Computed values

| Formula | Space group | Functional | Result |
|---|---|---|---|
| trigonal HfPdPt | P3̄m1 | r2SCAN | number of electrons in occupied 5d states per Hf atom 2.8; centre of gravity of the occupied Hf 5d states with respect to the Fermi energy -3.36 eV; number of electrons in occupied 4d states per Pd atom 9.3; centre of gravity of the occupied Pd 4d states with respect to the Fermi energy -3.11 eV; number of electrons in occupied 5d states per Pt atom 8.9; centre of gravity of the occupied Pt 5d states with respect to the Fermi energy -4.01 eV |
| orthorhombic Cu(PF₆)F | Imma | r²SCAN+U | number of electrons in occupied 3d states per Cu atom 9.1; Cu 3d-band center vs. VBM (occupied states) -2.31 eV; number of electrons in occupied 3p states per P atom 0.8; P 3p-band center vs. VBM (occupied states) -6.18 eV; number of electrons in occupied 2p states per F atom 5.6; F 2p-band center vs. VBM (occupied states) -2.82 eV |
| RbTlNpTe3 | P21/m | r²SCAN+rVV10 | number of electrons in occupied 4p states per Rb atom 6.0; centre of gravity of the occupied Rb 4p states with respect to the Fermi energy -11.50 eV; number of electrons in occupied 6s states per Tl atom 1.6; centre of gravity of the occupied Tl 6s states with respect to the Fermi energy -5.44 eV; number of electrons in occupied 6p states per Tl atom 1.6; number of electrons in occupied 6d states per Np atom 2.2 |
| Ca3La3Sn4 | Amm2 | r2SCAN | number of electrons in occupied 5p states per Sn atom 3.3; centre of gravity of the occupied Sn 5p states with respect to the Fermi energy -1.73 eV |
| α-NiMoO4 | C2/m | r²SCAN+U | number of electrons in occupied 3d states per Ni atom 8.1; Ni 3d-band center vs. VBM (occupied states) -2.44 eV; number of electrons in occupied 4d states per Mo atom 3.3; Mo 4d-band center vs. VBM (occupied states) -4.42 eV; number of electrons in occupied 2p states per O atom 4.9; O 2p-band center vs. VBM (occupied states) -2.92 eV |
| tetragonal La₂Ir₃AgGa₄ | P4̄m2 | r2SCAN | number of electrons in occupied 4d states per Ag atom 9.7; centre of gravity of the occupied Ag 4d states with respect to the Fermi energy -5.66 eV; number of electrons in occupied 4s states per Ga atom 1.2; centre of gravity of the occupied Ga 4s states with respect to the Fermi energy -6.95 eV; number of electrons in occupied 4p states per Ga atom 2.1; centre of gravity of the occupied Ga 4p states with respect to the Fermi energy -3.22 eV |
| Ba2IrGa | R3m | r²SCAN+rVV10 | number of electrons in occupied 5p states per Ba atom 6.0; centre of gravity of the occupied Ba 5p states with respect to the Fermi energy -14.09 eV; number of electrons in occupied 5d states per Ir atom 8.4; centre of gravity of the occupied Ir 5d states with respect to the Fermi energy -2.32 eV; number of electrons in occupied 4s states per Ga atom 1.5; centre of gravity of the occupied Ga 4s states with respect to the Fermi energy -6.58 eV |
| tetragonal BaAg₂GaTe₄ | I4̄2m | r²SCAN+rVV10 | number of electrons in occupied 4d states per Ag atom 9.8; centre of gravity of the occupied Ag 4d states with respect to the Fermi energy -4.16 eV; number of electrons in occupied 5p states per Ba atom 6.0; centre of gravity of the occupied Ba 5p states with respect to the Fermi energy -13.16 eV; number of electrons in occupied 4s states per Ga atom 1.1; centre of gravity of the occupied Ga 4s states with respect to the Fermi energy -7.15 eV |
| rhombohedral barium hexafluoropalladate | R3̄m | r2SCAN | number of electrons in occupied 5p states per Ba atom 6.0; Ba 5p-band center vs. VBM (occupied states) -9.30 eV; number of electrons in occupied 4d states per Pd atom 7.5; Pd 4d-band center vs. VBM (occupied states) -3.30 eV; number of electrons in occupied 2p states per F atom 5.6; F 2p-band center vs. VBM (occupied states) -2.53 eV |
| orthorhombic AgP₄N₇ | Pmn2₁ | r2SCAN | number of electrons in occupied 4d states per Ag atom 10; Ag 4d-band center vs. VBM (occupied states) -1.47 eV; number of electrons in occupied 3p states per P atom 1.5; P 3p-band center vs. VBM (occupied states) -7.24 eV; number of electrons in occupied 2p states per N atom 4.3; N 2p-band center vs. VBM (occupied states) -4.02 eV |
| TiFe2Pt | P4/mmm | r2SCAN | number of electrons in occupied 3d states per Ti atom 2.9; centre of gravity of the occupied Ti 3d states with respect to the Fermi energy -2.42 eV; number of electrons in occupied 3d states per Fe atom 6.7; centre of gravity of the occupied Fe 3d states with respect to the Fermi energy -2.62 eV; number of electrons in occupied 5d states per Pt atom 9.0; centre of gravity of the occupied Pt 5d states with respect to the Fermi energy -4.32 eV |
| TiNb3Fe8 | R3m | r2SCAN | number of electrons in occupied 3d states per Ti atom 2.8; centre of gravity of the occupied Ti 3d states with respect to the Fermi energy -2.09 eV; number of electrons in occupied 4d states per Nb atom 4.4; centre of gravity of the occupied Nb 4d states with respect to the Fermi energy -2.35 eV; number of electrons in occupied 3d states per Fe atom 6.7; centre of gravity of the occupied Fe 3d states with respect to the Fermi energy -2.69 eV |
| monoclinic Zn₂MnCl₆ | C2/c | r²SCAN+U+rVV10 | number of electrons in occupied 3d states per Zn atom 10; Zn 3d-band center vs. VBM (occupied states) -5.54 eV; number of electrons in occupied 3d states per Mn atom 5.2; Mn 3d-band center vs. VBM (occupied states) -2.67 eV; number of electrons in occupied 3p states per Cl atom 5.6; Cl 3p-band center vs. VBM (occupied states) -2.19 eV |
| Tl2PaBr4Cl2 | C2/m | r²SCAN+rVV10 | number of electrons in occupied 4p states per Br atom 5.2; Br 4p-band center vs. VBM (occupied states) -3.59 eV; number of electrons in occupied 3p states per Cl atom 5.3; Cl 3p-band center vs. VBM (occupied states) -4.10 eV |
| monoclinic Cs₂NbSe₂S | C2/m | r²SCAN+rVV10 | number of electrons in occupied 5p states per Cs atom 6.0; Cs 5p-band center vs. VBM (occupied states) -8.76 eV; number of electrons in occupied 4d states per Nb atom 4.0; number of electrons in occupied 4p states per Se atom 4.8; Se 4p-band center vs. VBM (occupied states) -2.22 eV; number of electrons in occupied 3p states per S atom 4.6 |
| triclinic MgFeAlCr₃O₈ | P1 | r²SCAN+U | number of electrons in occupied 2p states per O atom 5.1; O 2p-band center vs. VBM (occupied states) -4.48 eV |